Simulation summary

At the r2SCAN+rVV10 level, FePb2Sb (C2/m, No. 12) shows a density of 9.07 g/cc, an energy above the convex hull of competing phases of 61 meV per atom, a cohesive energy Ec of 3.45 eV per atom and a density of states at the Fermi level of 0.42 per eV per atom. At the r2SCAN+rVV10 level, HoOBr (Pmmn) shows a G of 17 GPa and an elastic modulus of 43 GPa. According to r2SCAN+rVV10, the (01-12) surface of Ba2Hg6ScCr3Os4O24 (R-3) (remark: may be polar) has a surface energy per unit area of 1.32 J m-2. According to r2SCAN, BaCaPd2O5 (P21) has a density of 6.07 g/cc, an energy above the convex hull of competing phases of 67 meV per atom and a cohesive energy Ec of 4.68 eV per atom. According to r2SCAN, V3In2Sn5 (Cmmm, No. 65) has a volume per atom of 22.5 Å3/atom. At the r2SCAN+U level, orthorhombic CaMoO3 shows a net magnetic moment μ of 0.00 μB/atom. According to r2SCAN+rVV10, Bi2O2(SO3) (Pnma, No. 62) has a calculated minimum direct band gap of 2.94 eV. According to PBEsol, TiOs3O8 (P2, No. 3) has a net magnetic moment μ of 0.00 μB/atom. At the r2SCAN level, TaSi (C2/m, No. 12) shows a volume per atom of 15.7 Å3/atom. According to r2SCAN, the (10-13) surface of Y2ZrBi2Se (P63/mmc) has an E_vac − EF of 3.87 eV. According to r2SCAN, Ti3BC (Cmcm, No. 63) has a bulk modulus B0 of 194 GPa. According to r2SCAN, Sr3RhO5 (C2/c) (remark: the magnetic order is undecided) has a largest local moment of 0.52 μB, a μ0M of 0.09 T, a spin polarization ratio at the Fermi energy (absolute value) of 100 % and a min(E_non-FM) − EFM of 1 meV per magnetic atom. At the r2SCAN level, ordered Sn0.8Si0.2 (P-1, No. 2) shows a net magnetic moment μ of 0.00 μB/atom. According to r2SCAN, YFeGeH (P4/nmm) has a largest local moment of 2.70 μB, a μ0M of 0.00 T, a spin polarization ratio at the Fermi energy (absolute value) of 0.00 % and a min(E_non-FM) − EFM of -23 meV per magnetic atom. According to r2SCAN, ReN2 (P4/mbm, No. 127) has a G of 300 GPa and an elastic modulus of 726 GPa. According to r2SCAN, FeNi4Al6 (Immm, No. 71) has a volume per atom of 12.6 Å3/atom. According to r2SCAN+DMFT at 600 K with a fixed double counting, Ba2CoN (I4/mcm, No. 140) (double counting: fixed, bands: r2scan, kelvin: 600) has a share of the density of states projected onto magnetic ions at the poorer gap edge in dynamical mean-field theory (0 if there is no gap or a wide band sets it) of 0.00 %. At the r2SCAN+rVV10 level, Si2Bi2Se (P3, No. 143) shows an enthalpy of formation of -0.09 eV per atom. According to PBEsol+DMFT at 600 K with a fixed double counting, paramagnetic, MnHfTi4N5 (P4/nmm, No. 129) (double counting: fixed, bands: pbesol, kelvin: 600) has a paramagnetic DMFT band gap of 0.0 eV, a m*/m_band (DMFT) of 1.88, a γ_DMFT per f.u. of 24.7 mJ/(mol K²), a maximum persistent local magnetic moment along one axis in the paramagnetic state (DMFT) of 1.65 μB and a largest instantaneous local magnetic moment along one axis from DMFT of 2.60 μB. At the r2SCAN+rVV10 level, Au7Mo2Te4 (P-3, No. 147) (without spin polarization) shows a calculated energy gap of 0.00 eV. According to HSE06, W5O2N6 (P63mc) has an E (HSE06) of 344 GPa, a shear modulus (HSE06) of 133 GPa, a HSE06 bulk modulus of 278 GPa and an acoustic impedance Z of 73.4 MRayl. According to r2SCAN, the (0001) surface of HfTiFe3Ga (R3m, No. 160) has a surface energy per unit area of 2.37 J m-2. According to r2SCAN, Ga7B3 (C2/m, No. 12) has an enthalpy of formation of 0.13 eV per atom. At the HSE06 level, B26P3 (P-1) shows a calculated energy gap of 2.19 eV. At the r2SCAN+U level, CuTiO2 (Pmm2, No. 25) shows an enthalpy of formation of -2.29 eV per atom. At the r2SCAN level, Ni9Sn (P-3m1, No. 164) shows a calculated energy gap of 0.00 eV. According to r2SCAN+U+rVV10, MnInO(AsO4) (P1, No. 1) has a volume per atom of 12.6 Å3/atom. At the r2SCAN level, Co2Ga3 (P4, No. 75) shows an enthalpy of formation of -0.07 eV per atom. At the r2SCANh level, Sr8Se5S2 (I4/mmm, No. 139) shows a calculated minimum direct band gap of 1.35 eV, a calculated electronic band gap Eg with SOC included of 0.86 eV, a density of 4.04 g/cc and an energy above the convex hull of competing phases of 38 meV per atom. According to r2SCAN+rVV10, HgTe (P4_2/mnm, No. 136) has a density of 7.43 g/cc, an energy above the convex hull of competing phases of 57 meV per atom, a cohesive energy Ec of 1.73 eV per atom and a density of states at the Fermi level of 0.00 per eV per atom. As measured, HgTe (F-43m) has a cohesive energy of 295 kJ/mol (heats of formation). As measured, HgTe (zincblende, F-43m) has a density of 8.12 g/cm³ (300 K). According to r2SCAN+rVV10, the (01-15) surface of ZrNbMn4 (R3m, No. 160) has a surface energy per unit area of 2.43 J m-2. According to r2SCAN, BaFe2O4 (Cmc2_1, No. 36) has a G of 32 GPa and an elastic modulus of 84 GPa.